First-principles data

## FeSi3 on a-Al2O3
r²SCAN results
remark: a learned potential made the glass; this method failed a lab check: effective work function on HfO₂
effective workfunction Φ_eff: 4.41 eV